Q: What does RPBE//rev-vdW-DF2 give for BH3 adsorbed on Rh(111) precovered with 2.5 Me-amd per nm² (1.57 nm² cell, Me-amd: N,N'-dimethylacetamidinate) (remark: the same calculation in rev-vdW-DF2 missed its lab check on clean surfaces)?
A: The adsorption energy ΔE_ads (exothermic negative) is -1.86 eV.